Simulation summary

| compound | symmetry | case | functional | result |
|---|---|---|---|---|
| tetragonal InLa5Te4 | I4/m | - | DFT (PBEsol) | shear modulus 27 GPa; Young's modulus 70 GPa |
| rhombohedral AgPt3Sc4 | R-3m | - | r2SCAN meta-GGA | volume 18.1 Å³ per atom |
| orthorhombic Ga3Sr2 | Cmcm | - | r2SCAN meta-GGA | net magnetic moment 0.00 μB per atom |
| tetragonal Pd4Sr2As3 | I-4m2 | (118) slab | r2SCAN meta-GGA | work function 3.63 eV |